compound & symmetry & case & functional & remark & E$_{surf}$ [J/m²] \\
\hline
Mo3IrPt2 & P2/m & (001) surface, 13.3 Å film & r2SCAN & - & 2.5 \\
RuNi$_{2}$Cu$_{2}$(0001) & R-3m & 10.2 Å thick film & vdW-DF3-opt1 & doubtful: it includes the strain energy of another functional's geometry & 1.7 \\